Computed values

According to HSE, the (Lu(Hf) + Al(Hf)) complex in monoclinic hafnia (remark: the host may rearrange around Al_Hf–Lu_Hf(0)) has an E_bind ((Al(Hf)-Lu(Hf))[0] formed from Al(Hf)[0] + Lu(Hf)[0], positive if bound) of 1.25 eV.